According to r2SCAN+rVV10, the reaction Si-H + HBr → Si-Br + H2 of one molecule with one Si-H bond in amorphous Si$_{52}$N$_{56}$H$_{16}$ (a model of Si-rich SiN:H at 13 at.% H concentration) (one site selected for low TS energy, d(Si–H) = 1.48 Å, attacked Si with 1 H and 3 N neighbors, leaving H with 1 Si) (remark: the glass is a bond-switching model) has a zero-point contribution to the precursor-state energy (referenced to the gas-phase molecule and pristine glass) of 0.05 eV, a zero-point energy correction to the transition-state energy relative to the free gas and the empty glass of 0.03 eV and a ZPE correction to the reaction energy (relative to the free gas and the empty glass, by-product removed to the gas phase) of -0.10 eV. According to r2SCAN+rVV10, the reaction Si-CH3 + HBr → Si-Br + CH4 of one molecule with one Si-CH3 bond in amorphous SiC:H dielectric whose H atomic fraction is 42% (represented by Si$_{40}$C$_{44}$H$_{60}$) (1.89 Å bond (low-product choice), Si attacked with 4 C neighbours, leaving C with 3 H and 1 Si neighbours at 104°, 109° and 122° to the bond) (remark: the glass is a bond-switching model) has a zero-point contribution to the precursor-state energy (referenced to the gas-phase molecule and pristine glass) of 0.04 eV and a ZPE correction to the reaction energy (relative to the free gas and the empty glass, by-product removed to the gas phase) of 0.07 eV. According to r2SCAN+rVV10, the reaction Y-O + NH3 → Y-NH2 + H-O of one molecule with one Y-O bond in glassy Y$_{2}$Si$_{2}$O$_{7}$ (reacting bond 2.26 Å long, chosen for low transition-state and product energies, attacked atom Y bonded to 8 O, leaving atom O bonded to 1 Si and 2 Y, angles 98° and 141° to the bond) (remark: a learned potential made the glass; other bonds change too) has a zero-point contribution to the precursor-state energy (referenced to the gas-phase molecule and pristine glass) of 0.14 eV. At the r2SCAN+rVV10 level, the reaction Al-O + CH3OH → Al-OCH3 + H-O of one molecule with one Al-O bond in glassy LaAlO$_{3}$ (one scissile bond (1.72 Å, chosen for a low TS), attacked Al center bound to 4 O, leaving-group O to 1 Al and 2 La at 103° and 143° to the scissile bond) (remark: a learned potential made the glass; other bonds change too) shows a zero-point contribution to the precursor-state energy (referenced to the gas-phase molecule and pristine glass) of 0.11 eV. According to r2SCAN+rVV10, the reaction Si-O + CH3OH → Si-OCH3 + H-O of one molecule with one Si-O bond in Si$_{32}$C$_{16}$O$_{48}$H$_{32}$ model of organosilicate glass (SiCOH) in which one bridge in four is CH$_{2}$ (at one 1.64 Å bond selected for a low product energy, attacked Si coordinated by 3 O and 1 C, leaving O by 2 Si, Si–O–Si angle 135°) (remark: the glass is a bond-switching model) has a zero-point contribution to the precursor-state energy (referenced to the gas-phase molecule and pristine glass) of 0.07 eV, a zero-point energy correction to the transition-state energy relative to the free gas and the empty glass of -0.05 eV and a ZPE correction to ΔE$_{rxn}$ (relative to the separated gas molecule and glass) of 0.05 eV. According to r2SCAN+rVV10, the reaction La-O + H2 → La-H + H-O of one molecule with one La-O bond in glassy La$_{2}$O$_{3}$ (single reaction site chosen for low E$_{TS}$ and low E$_{product}$, 2.39 Å bond, first shell of attacked La: 6 O, of leaving O: 3 La, θ at O = 105° and 106° relative to the bond) (remark: a learned potential made the glass) has a zero-point contribution to the precursor-state energy (referenced to the gas-phase molecule and pristine glass) of 0.15 eV. At the r2SCAN+rVV10 level, the reaction Nb-O + HF → Nb-F + H-O of one molecule with one Nb-O bond in amorphous Nb2O5 (at one 1.83 Å bond picked as typical, with the attacked Nb bonded to 5 O, and the leaving O to 2 Nb at an angle of 136° to the bond) (remark: a learned potential made the glass) shows a zero-point contribution to the precursor-state energy (referenced to the gas-phase molecule and pristine glass) of 0.07 eV. At the r2SCAN+rVV10 level, the reaction Si-O + HF → Si-F + H-O of one molecule with one Si-O bond in glassy La$_{2}$Si$_{2}$O$_{7}$ (one representative 1.61 Å bond forming angles of 94°, 96° and 145° at O, with 4 O ligands on the attacked Si and 1 Si and 3 La on the leaving O) (remark: a learned potential made the glass; other bonds change too) shows a zero-point contribution to the precursor-state energy (referenced to the gas-phase molecule and pristine glass) of 0.05 eV. According to r2SCAN+rVV10, the reaction Hf-O + HBr → Hf-Br + H-O of one molecule with one Hf-O bond in glassy HfSiO$_{4}$ (local geometry of one 1.99 Å bond selected for an energetically low transition state: target Hf linked to 5 O, outgoing O to 1 Si and 1 Hf at 109° relative to the reacting bond) (remark: a learned potential made the glass) has a zero-point contribution to the precursor-state energy (referenced to the gas-phase molecule and pristine glass) of 0.06 eV. At the r2SCAN+rVV10 level, the reaction Si-C + H2S → Si-SH + H-C of one molecule with one Si-C bond in H-free a-SiO_xC_y with 9 at.% C (cell composition Si$_{42}$C$_{10}$O$_{64}$) (local environment of one typical 1.88 Å bond: 2 O and 2 C around the attacked Si, 4 Si around the leaving C, whose remaining bonds make 87°, 109° and 139° with that bond) (remark: the glass is a bond-switching model) shows a zero-point contribution to the precursor-state energy (referenced to the gas-phase molecule and pristine glass) of 0.05 eV, a zero-point energy correction to the transition-state energy relative to the free gas and the empty glass of 0.00 eV and a ZPE correction to ΔE$_{rxn}$ (relative to the separated gas molecule and glass) of 0.17 eV. At the r2SCAN+rVV10 level, the reaction W-O + HF → W-F + H-O of one molecule with one W-O bond in glassy WO$_{3}$ (at one 1.71 Å bond picked for a low transition state, with the attacked W bonded to 5 O, and the leaving O to 1 W) (remark: a learned potential made the glass; its cells are open ones, with large voids) shows a zero-point contribution to the precursor-state energy (referenced to the gas-phase molecule and pristine glass) of 0.06 eV. At the r2SCAN+rVV10 level, the reaction Si-O + CH3OH → Si-OCH3 + H-O of one molecule with one Si-O bond in a-SiOCN containing 11 at.% H (Si$_{40}$O$_{40}$N$_{18}$C$_{10}$H$_{14}$ cell) (attack at the Si of one SiO2N2 unit, 1.62 Å bond taken as typical, leaving O shared by 2 Si with a bridging angle of 130°) (remark: the glass is a bond-switching model) shows a zero-point contribution to the precursor-state energy (referenced to the gas-phase molecule and pristine glass) of 0.11 eV, a zero-point energy correction to the transition-state energy relative to the free gas and the empty glass of 0.02 eV and a ZPE correction to ΔE$_{rxn}$ (relative to the separated gas molecule and glass) of 0.13 eV.